{"compound": "Sr₂InSbO₆", "space_group": "P2₁/c", "system": "neutral indium vacancy, 40-atom supercell, referenced to the pure elements", "method": "MACE-MPA-0 (machine-learned potential)", "defect formation enthalpy ΔHf [eV]": 6.9}
{"compound": "MgCdO₂", "space_group": "I4̄2d", "system": "neutral oxygen vacancy, 32-atom supercell, referenced to the pure elements", "method": "HSE06", "defect formation enthalpy ΔHf [eV]": 3.7}
{"compound": "Ga4Al2As5Sb", "space_group": "P1", "system": "neutral As vacancy (site 1 of 5), 24-atom cell, from the pure elements", "method": "r2SCAN+rVV10", "remark": "doubtful: it includes the strain energy of another functional's geometry", "defect formation enthalpy ΔHf [eV]": 3.2}
{"compound": "TlSe-type InGaSe₂", "system": "neutral gallium on the selenium site, 32-atom supercell, referenced to the pure elements", "method": "HSE06", "remark": "doubtful: it includes the strain energy of another functional's geometry", "defect formation enthalpy ΔHf [eV]": 2.8}
{"compound": "Pt₄Pd₄Bi", "space_group": "I4/mmm", "system": "neutral palladium vacancy, 27-atom supercell, referenced to the pure elements", "method": "PBEsol", "defect formation enthalpy ΔHf [eV]": 0.9}
{"compound": "Mg3YCu8", "space_group": "P1", "system": "neutral Cu vacancy (site 3 of 4), 36-atom cell, from the pure elements", "method": "PBEsol", "defect formation enthalpy ΔHf [eV]": 1.3}
{"compound": "MnCu₃Al₄", "space_group": "P4/mmm", "system": "neutral copper vacancy (next to 8 Al, 5 Cu and 1 Mn), 32-atom supercell, referenced to the pure elements", "method": "r2SCAN+rVV10", "remark": "doubtful: it includes the strain energy of another functional's geometry", "defect formation enthalpy ΔHf [eV]": 0.3}
{"compound": "Mo₂SSe₂Te", "space_group": "P6̄m2", "system": "neutral sulfur vacancy, 36-atom supercell, referenced to the pure elements", "method": "LDA", "remark": "doubtful: it includes the strain energy of another functional's geometry", "defect formation enthalpy ΔHf [eV]": 3.9}
{"compound": "CaYZn4", "space_group": "Immm", "system": "neutral Y interstitial, 24-atom cell, from the pure elements", "method": "vdW-DF-cx", "remark": "doubtful: it includes the strain energy of another functional's geometry", "defect formation enthalpy ΔHf [eV]": 1.8}
{"compound": "Ag₅InF₈", "space_group": "C2/m", "system": "neutral silver self-interstitial, 28-atom supercell, referenced to the pure elements", "method": "PBEsol", "remark": "doubtful: the cells may differ in a second way, such as a distortion that only some of them made, so their differences needn't come from the stated change", "defect formation enthalpy ΔHf [eV]": 0.2}
{"compound": "Zn₂Cr₃AlSe₈", "space_group": "R3̄m", "system": "neutral selenium vacancy (next to 1 Al, 2 Cr and 1 Zn), 28-atom supercell, referenced to the pure elements", "method": "PET-OMat-S (machine-learned potential)", "defect formation enthalpy ΔHf [eV]": 2.7}
{"compound": "Ag₂MnAlS₄", "space_group": "I4̄", "system": "neutral silver vacancy (site 2 of 2), 32-atom supercell, referenced to the pure elements", "method": "r2SCAN+rVV10", "defect formation enthalpy ΔHf [eV]": 1.3}
{"compound": "Ba3Sr3AgZn2", "space_group": "P31m", "system": "neutral Sr vacancy, 27-atom cell, from the pure elements", "method": "r2SCAN", "defect formation enthalpy ΔHf [eV]": 0.5}
{"compound": "Hf6NbC7", "space_group": "R-3m", "system": "neutral C vacancy (site 1 of 4), 42-atom cell, from the pure elements", "method": "HSE06", "remark": "doubtful: it includes the strain energy of another functional's geometry", "defect formation enthalpy ΔHf [eV]": 0.5}
{"compound": "CrIr₂Rh", "space_group": "Amm2", "system": "neutral chromium vacancy (site 1 of 2), 32-atom supercell, referenced to the pure elements", "method": "PBEsol", "defect formation enthalpy ΔHf [eV]": 2.5}
{"compound": "Au2Ag", "space_group": "Pnma", "system": "neutral Au vacancy (site 2 of 2), 24-atom cell, Au-rich", "method": "r2SCAN+SOC", "remark": "doubtful: it includes the strain energy of another functional's geometry", "defect formation enthalpy ΔHf [eV]": 0.7}
{"compound": "Ca2AsH", "space_group": "Cmcm", "system": "neutral Ca vacancy (8-fold site), 32-atom cell, from the pure elements", "method": "r2SCAN", "defect formation enthalpy ΔHf [eV]": 4.5}
{"compound": "Ta₂Nb₄CN₅", "space_group": "P6̄m2", "system": "neutral nitrogen self-interstitial, 48-atom supercell, referenced to the pure elements", "method": "PBEsol", "defect formation enthalpy ΔHf [eV]": 2.5}
{"compound": "Zr₃TiSeTe₇", "space_group": "P3m1", "system": "neutral selenium on the tellurium site (site 7 of 7), 36-atom supercell, referenced to the pure elements", "method": "rVV10", "defect formation enthalpy ΔHf [eV]": -0.4}
{"compound": "Cd₃Zn₃SeTe₅", "space_group": "P3m1", "system": "neutral tellurium vacancy (site 4 of 5), 36-atom supercell, referenced to the pure elements", "method": "vdW-DF", "remark": "doubtful: it includes the strain energy of another functional's geometry", "defect formation enthalpy ΔHf [eV]": 0.7}
{"compound": "ScZn₂", "space_group": "P6₃/mmc", "system": "neutral scandium vacancy, 36-atom simulation cell, Zn-rich chemical potentials", "method": "r2SCAN", "defect formation enthalpy ΔHf [eV]": 0.5}
{"compound": "SrRhGeSi2", "space_group": "I4mm", "system": "neutral Rh vacancy, 25-atom cell, from the pure elements", "method": "HSE06", "remark": "doubtful: it includes the strain energy of another functional's geometry", "defect formation enthalpy ΔHf [eV]": 3.5}
{"compound": "Sn₂Si₄C₃Ge₃", "space_group": "P1", "system": "neutral silicon vacancy (site 4 of 4), 24-atom supercell, referenced to the pure elements", "method": "HSE06", "remark": "doubtful: it includes the strain energy of another functional's geometry", "defect formation enthalpy ΔHf [eV]": -0.1}
{"compound": "In₃GaAl₄Sb₈", "space_group": "Pm", "system": "neutral interstitial oxygen atom, 32-atom supercell, referenced to the pure elements", "method": "LDA", "remark": "doubtful: it includes the strain energy of another functional's geometry", "defect formation enthalpy ΔHf [eV]": -2.4}
{"compound": "PdAu₂Al₆", "space_group": "C2/m", "system": "neutral aluminum vacancy (next to 6 Al, 2 Au and 2 Pd), 45-atom supercell, referenced to the pure elements", "method": "r2SCAN", "defect formation enthalpy ΔHf [eV]": 2.1}
{"compound": "BaZn₂GeSi", "space_group": "I4mm", "system": "neutral germanium vacancy, 25-atom supercell, referenced to the pure elements", "method": "HSE06", "remark": "doubtful: it includes the strain energy of another functional's geometry", "defect formation enthalpy ΔHf [eV]": 1.7}
{"compound": "MgInAlO₄", "space_group": "Cm", "system": "neutral oxygen vacancy (next to 1 Al, 1 In and 2 Mg), 28-atom supercell, referenced to the pure elements", "method": "r2SCAN", "defect formation enthalpy ΔHf [eV]": 4.9}
{"compound": "Ru₂CoAl₃", "space_group": "P4/mmm", "system": "neutral aluminum vacancy (8-fold site), 24-atom supercell, referenced to the pure elements", "method": "HSE06", "remark": "doubtful: it includes the strain energy of another functional's geometry", "defect formation enthalpy ΔHf [eV]": 5.5}
{"compound": "AuSnSb", "space_group": "P3m1", "system": "neutral tin on the gold site, 27-atom supercell, referenced to the pure elements", "method": "PBEsol", "defect formation enthalpy ΔHf [eV]": 0.5}
{"compound": "Ga₈P₅As₃", "space_group": "P3m1", "system": "neutral phosphorus on the gallium site (site 3 of 8), 48-atom supercell, referenced to the pure elements", "method": "HSE06", "remark": "doubtful: it includes the strain energy of another functional's geometry", "defect formation enthalpy ΔHf [eV]": 3.0}
{"compound": "Zr4C2SbS", "space_group": "P-6m2", "system": "neutral Zr vacancy (site 2 of 2), 32-atom cell, from the pure elements", "method": "HSE06", "remark": "doubtful: it includes the strain energy of another functional's geometry", "defect formation enthalpy ΔHf [eV]": 4.4}
{"compound": "LuPdAs", "space_group": "P31m", "system": "neutral palladium self-interstitial, 27-atom supercell, referenced to the pure elements", "method": "AM05", "remark": "doubtful: it includes the strain energy of another functional's geometry", "defect formation enthalpy ΔHf [eV]": 2.9}